Computed values

reaction WOCl$_{4}$(C$_{2}$H$_{4}$)(g) + e⁻ → WCl$_{4}$(C$_{2}$H$_{4}$)⁺(g) + O(g) + 2e⁻ | ωB97M-V//ωB97X-D3(BJ) (remark: not checked against measurements) | 0 K thermochemical threshold energy 13.66 eV
clean Si(001)-(2×1) under +3.0% biaxial strain, reaction SiH2Cl2(g) → SiH2Cl* + Cl* (dissociative adsorption; the two halves go to facing atoms of two dimer rows) at whichever two nearby dimer atoms give the lowest path (bare Si and bare Si), 2.51 nm² surface cell | transition-state theory on HSE06-D3(BJ)//r2SCAN+rVV10 (remark: r2SCAN+rVV10 missed its lab check on barriers; a bare dimer is flat rather than buckled in some state; a barrierless path may exist; its electronic state is in doubt; on this stretched face a flat dimer may be lower; the surface has already gained unpaired spins) | log10[k(400 °C)/s⁻¹], starting from the adsorbed state 11.8 | log10[k(600 °C)/s⁻¹], starting from the adsorbed state 11.9 | log10[k(800 °C)/s⁻¹], starting from the adsorbed state 11.9 | log10[k(1000 °C)/s⁻¹], starting from the adsorbed state 11.9
reaction Sc(C2H5)Cp2* → Sc(C2H4)Cp2* + H* on Al/Sc-terminated Al3Sc(111) | harmonic transition-state theory on rev-vdW-DF2 (remark: this method missed its lab check on barriers) | 200 °C forward rate constant, log10(k/s⁻¹) 5.6 | 300 °C forward rate constant, log10(k/s⁻¹) 7.1 | 400 °C forward rate constant, log10(k/s⁻¹) 8.1 | log10 k$_{b}$ (s⁻¹ per site, unit coverages) at 300 °C 4.9
amorphous InGaZnO$_{4}$ (a-InGaZnO$_{4}$), O atom (bonded to 1 In and 2 Ga; 2.62 Å from the defect) at interstitial H (charge +1; as a hydroxyl; nearest metals In at 2.4 Å, In at 2.6 Å, Ga at 2.9 Å, In at 3.0 Å and Ga at 3.1 Å) | r²SCAN (remark: such values missed their lab check; a learned potential made the glass; the sign means little, as η is near 1) | ¹⁷O NMR quadrupolar coupling parameter C_Q -4.37 MHz | quadrupole asymmetry parameter η 0.90
gas-phase reaction SiCl2I2 → SiCl2 + I2 | transition-state theory on ωB97M(2)//PBE0-D3(BJ) with Lindemann falloff (remark: the same calculation in ωB97M-V missed its lab check on main-group rates; the program warned about an electronic state) | lg(k/s⁻¹) at 300 °C in 100 Pa of N$_{2}$ -16.3
splitting of chemisorbed Al(CH$_{3}$)$_{2}$ClF into adsorbed Al(CH$_{3}$)$_{2}$Cl and a fluorine adatom on Al-terminated Al$_{3}$Ta(110) | harmonic transition-state theory on RPBE//rev-vdW-DF2 (remark: the barrier may be too low, as DFT didn't follow the whole path) | 200 °C forward rate constant, log10(k/s⁻¹) -0.2 | 300 °C forward rate constant, log10(k/s⁻¹) 2.0 | 400 °C forward rate constant, log10(k/s⁻¹) 3.6 | log10 k$_{b}$ (s⁻¹ per site, unit coverages) at 300 °C 7.1
an isolated pair of neutral Nb and W atoms, lowest electronic state found, relative to the separate atoms | scalar-relativistic CCSD(T) (remark: not checked against measurements) | interaction potential at an internuclear distance of 0.9 Å 359.6 eV | interaction potential at an internuclear distance of 1 Å 213.7 eV
gas-phase reaction Hf(CH3)2Cp2 + SiF(OH)(OSiH3)2 → Hf(OSiF(OSiH3)2)(CH3)Cp2 + CH4, second reactant: a molecular model of a silanol beside a fluoride; surface modeled: silica | transition-state theory with Eckart tunneling on ωB97M-V//ωB97X-D3(BJ) (remark: not checked against measurements; overstated, as the saddle lies below the reactants) | log10 k at 100 °C (high-pressure limit, k in cm³ molecule⁻¹ s⁻¹) -19.3 | log10 k at 200 °C (high-pressure limit, k in cm³ molecule⁻¹ s⁻¹) -19.1 | log10 k at 300 °C (high-pressure limit, k in cm³ molecule⁻¹ s⁻¹) -19.0 | log10 k at 400 °C (high-pressure limit, k in cm³ molecule⁻¹ s⁻¹) -18.9
rutile TiO2 (P42/mnm), Sn on Ti's site, with the pure elements as reservoirs | rev-vdW-DF2 with HSE06 band edges (remark: not checked against measurements) | formation energy for E$_{F}$ in the middle of the band gap 4.66 eV | equilibrium charge state for a mid-gap Fermi level 0.00 e
amorphous In-Ga-Zn oxide (In:Ga:Zn = 10:1:1), O atom (bonded to 4 In; to 3 In without the defect; 2.57 Å from the defect) at interstitial H (charge -1; as H on metal; nearest metals In at 1.9 Å, In at 2.3 Å, In at 2.9 Å, Ga at 3.1 Å and Ga at 3.4 Å) | HSE06 on r2SCAN geometries (remark: such values missed their lab check; a learned potential made the glass; usually not the lowest form at this charge; the sign means little, as η is near 1) | ¹⁷O NMR quadrupolar coupling parameter C_Q -1.39 MHz
amorphous Al2O3 with 7.2 OH per nm², reaction O-H* + MoO2Cl2 → O-MoO2Cl* + HCl at a full inhibitor layer of trichloro(propyl)silane (bound by Si(nPr)Cl3 + H* → SiC3H7Cl2* + HCl; 2.7 per nm²), 1.11 nm² cell | ωB97M-V//r2SCAN+rVV10 (remark: not checked against measurements; from a constrained structure, not a true saddle; one patch of a glass that a learned potential made; the slab has a lower form) | transition-state energy relative to the separated reactants 0.23 eV | activation energy from the adsorbed state 0.98 eV
YIr2Si2 (I4/mmm), averaged over orientations, single crystal with fully diffuse surfaces | RPBE + a Boltzmann size-effect model (remark: not checked against measurements; its bulk resistivity comes from a calculation that missed its lab check) | ρ$_{film}$ (5 nm, 295 K) 41.4 uOhm cm | ρ$_{film}$ (10 nm, 295 K) 32.0 uOhm cm | ρ$_{film}$ (20 nm, 295 K) 27.0 uOhm cm | ρ$_{film}$ (50 nm, 295 K) 24.0 uOhm cm
a free-standing (111) film of 5 cation layers cut from polar orthorhombic (Pca21) Hf0.5Zr0.5O2, polar axis c, Hf and Zr in alternate planes, with 2 H2O taken up on each face per 45 Å² cell | PBEsol on r2SCAN+rVV10 geometries (remark: not checked against measurements; sensitive to the arrangement of H) | E$_{vac}$(P+ face) − E$_{vac}$(P− face) -1.30 eV
model SiOCH: methylated a-SiO$_{2}$, 2.8 Si-CH$_{3}$ nm⁻², 1.4 OH nm⁻², reaction O-H* + B2H6 → O-BH2* + BH3* + H2 (with further changes of bonds), 1.45 nm² supercell | HSE06-D3(BJ)//r2SCAN+rVV10 (remark: not checked against measurements; one patch of a glass that a learned potential made; the slab may have a lower form) | ΔE$_{r}$ for non-interacting reactants going to non-interacting products, with the surface annealed 0.25 eV
Ir(111)-(2×2) with 0.25 ML of O in fcc sites, surface Ir atom (bonded to 9 Ir, and to Cl of the adsorbate; 1.2 Å below the adsorbate-free surface's top heavy atom; one of 3 alike) beside reacted Si2Cl6 (split into Cl2Si (on Ir and O), Cl3OSi (with O from the slab, on Ir) and Cl (on Ir)), adsorbed at a surface density of 0.98 × 10¹⁴ per cm² | RPBE ΔSCF on r2SCAN+rVV10 geometries (remark: its lab check passed, but had no case like this; other products may be lower) | Ir 4f7/2 core-level binding energy relative to E$_{F}$ (calibrated against one experimental peak) 60.50 eV | Ir 4f7/2 binding energy shift relative to the substrate peak -0.31 eV
lone chromium atom on a free-standing one-layer 1T-TiS$_{2}$ membrane with two S vacancies, one in each face and as near each other as possible, at the preferred binding site | r2SCAN+rVV10 (remark: a lower state that displaces an atom of the sheet isn't counted; a site away from the opening is lower) | magnitude of z relative to the sheet midplane 2.30 Å | QTAIM charge of Cr 1.00 e | nearest-neighbour Cr–S distance 2.35 Å | nearest-neighbour Cr–Ti distance 2.95 Å